- low-cristobalite SiO2(101) (single-silanol coverage: 4.9 nm⁻²), band of the antisymmetric Mo-Cl stretch of Cl bonded to Mo (the higher in wavenumber of 2 such; one mode per cell) at the reacting site after the step O-MoCl4* + SiH4 → O-MoHCl3* + SiH3Cl (earlier: MoCl5 binds at O-H and loses Cl as HCl), 1.6 nm² supercell: r2SCAN+rVV10 (remark: the product may have lower forms) mean length of the stretching bonds 2.281 Å